First-principles data

SevenNet-l3i5 (machine-learned potential) gives rhombohedral NaOsF6 in R-3m, rhombohedral an E_f of -2.08 eV atom⁻¹. r²SCAN predicts that tetragonal Mo2Ga in I4/mmm, tetragonal has an E_f of -0.09 eV atom⁻¹. r²SCAN gives tetragonal Sc2RuPd in P4/mmm, tetragonal an E_f of -0.87 eV atom⁻¹. AM05 predicts that Ba2CuSi in R3m has an E_f of -0.27 eV atom⁻¹.